Computed values

Crystal, Symmetry, System, Theory, Electron effective mass [electron masses]
Al2 S6 Zn3, "R3, rhombohedral", -, GGA-PBE, 0.23
Ge1 Si11, "R3, rhombohedral", -, GFN1-xTB (tight binding), 0.34
rutile GeO2, -, 6 GPa, PBE+SOC, 0.25
Ge1 Hf2 O8 Sn1, "Cmm2, orthorhombic", -, optB88-vdW, 0.40